Simulation summary

compound	space group	system	functional	remark	result
YPtGa4	P21/m	neutral Y-on-Ga antisite (5-fold site), 24-atom cell	r2SCAN+SOC	-	electronic density of states near the Fermi level (within about 0.4 eV) 0.291 states/eV per atom
Zn₂Sr	P6/mmm, hexagonal	gallium-on-zinc substitution, 1 in 24	DFT-HSE06	-	substitution energy E_sub -0.48 eV
Cs3Ag3As2	R-3m	-	PET-MAD-S 1.6+D3(BJ) (machine-learned potential)	-	GH 7.99 GPa; E_VRH 21.41 GPa; C11 34.47 GPa; C12 13.81 GPa; C13 15.68 GPa; C33 42.64 GPa
V₄CaO₁₀	Pm, monoclinic	hafnium-on-vanadium substitution (site 2 of 4), 1 in 8	PBEsol+DMFT	doubtful: differences from other cells or methods may come from unequal k-meshes, smearings or other settings	highest long-lived on-site d-electron moment in the paramagnetic (PM) phase 0.913 μ_B; largest instantaneous d-shell moment m_inst 1.598 μ_B
Zr2NiS4	Cm	(010) surface, 9.1 Å film	DFT-r2SCAN	-	conduction band minimum below the vacuum level 4.41 eV
Sr5AgO6	C2/m	(010) surface, 15.8 Å film	DFT-HSE06	doubtful: it includes the strain energy of another functional's geometry	γ_surf 0.90 J m⁻²
IrCr (100)	Cmmm, orthorhombic	5.7 Å film	DFT-r2SCAN	doubtful	γ_surf 2.38 J m⁻²
SiP	-	aluminum-on-silicon substitution in a sheet, 1 in 32	HSEsol	-	calculated maximum gap around the Fermi energy 1.288 eV; total magnetization of the cell 1 μ_B; maximum local spin moment 0.081 μ_B